First-principles data

DFT (r2SCAN) run on SrBa₂Cl₆ [P6̄2m], +3% shear strain between [1-100] and [0001] finished: lowest zone-centre optic mode frequency (negative when imaginary) = 54.40 cm-1, mean electronic dielectric constant ε∞ = 3.099, n∞ (orientational average) = 1.760
DFT-PBEsol run on ZnHgSSe [R3m], -0.5% biaxial strain in the (0001) plane finished: lowest zone-centre optic mode frequency (negative when imaginary) = 21.41 cm-1
DFT (r2SCAN) run on Sc₂MgSeSTe₂ [P1] finished: lowest zone-centre optic mode frequency (negative when imaginary) = 48.23 cm-1, mean electronic dielectric constant ε∞ = 5.390, n∞ (orientational average) = 2.322
DFT-PBEsol run on Ca6S5Se [C2/m], -2% uniaxial strain along [100] finished: lowest zone-centre optic mode frequency (negative when imaginary) = 126.0 cm-1, mean electronic dielectric constant ε∞ = 5.351, n∞ (orientational average) = 2.313